Formula  Space group  System  Functional  Remark  Result  observed
ordered HfTa1.5Nb0.5C3  Pm  fluorine on the carbon site (site 2 of 6), 1 in 12  DFT-r2SCAN  -  substitutional energy -1.72 eV  -
Si2GeSn  Cm  (010) surface, 10.3 Å film  DFT-PBEsol  -  density of electronic states g(E) within roughly 0.2 eV on either side of the Fermi level 0.406 states/eV per atom  -
Al3AsSb2  P3m1  (11-20) surface, 10.6 Å film  DFT-PBE  -  CBM depth below vacuum 4.22 eV  -
ordered Zr0.5Ti0.5O2  Pmc21  neutral vacant titanium site, 24-atom cell, from the pure elements  optB86b-vdW  doubtful: it includes the strain energy of another functional's geometry  formation enthalpy 15.56 eV  -
Hf2TiCN2  Imm2  -  DFT-r2SCAN  doubtful: it includes the strain energy of another functional's geometry  formation enthalpy -1.67 eV per atom  -
molybdenum diphosphide  Cmc21  (100) facet, 9.4 Å film  DFT-PBE  -  density of electronic states g(E) within roughly 0.2 eV on either side of the Fermi level 0.578 states/eV per atom  -
Mo4S6TeSe  -  sheet  WC  doubtful: it includes the strain energy of another functional's geometry  mixing energy relative to isostructural Mo2S3Se and Mo2S3Te sheets -1.954 meV/atom  -
Fe2Co3Ni3  Fmmm  aluminum on the nickel site (next to 6 Co, 4 Fe and 2 Ni), 8.33% Al  DFT-r2SCAN  -  density of electronic states g(E) within roughly 0.4 eV on either side of the Fermi level 0.654 states/eV per atom; spin polarisation of the electronic states near the Fermi level -57.40 %; net magnetic moment of the simulation cell (spin only) 50.1 Bohr magnetons; largest local spin magnetic moment μ_spin 2.963 Bohr magnetons  -
Ge9Si  Cm  Sb substituting for Ge (site 3 of 9), 1 in 27  PET-OMAD-S (machine-learned potential)  -  substitutional energy 0.71 eV  -
CsCl-type NiGa  -  neutral vacant gallium site, 32-atom cell, Ga-rich  DFT-PBE  -  formation enthalpy 1.16 eV  -
lead fluoride  P212121  (001) facet, 8.0 Å film  HSEsol  -  CBM depth below vacuum 1.72 eV  -
h-MgO  P63/mmc  (0001) surface, 12.7 Å film  MACE-MPA-0 (machine-learned potential)  -  specific surface energy 0.76 J/m2  MgO (Fm-3m): mean surface energy = 1 J/m² (298 K, in vacuum or inert gas)